Simulation summary

With GGA-PBEsol, we obtain for orthorhombic LiMnRhO4 in Imma (uniaxial strain ε = -2% along [100]) a largest local spin magnetic moment μ_spin of 2.429 μB, a strain energy of 2.593 meV per atom and a tension-positive uniaxial stress of -4.070 GPa.